Task: estimate the hybrid DFT (HSE06) result for BaSr3Zr2S4Te4 (Amm2) (remark: doubtful: the cell and its end members may not have kept one structure).
Answer: energy of mixing from Ba2ZrS2Te2 and Sr2ZrS2Te2 in the I4/mmm structure 2.540 meV/atom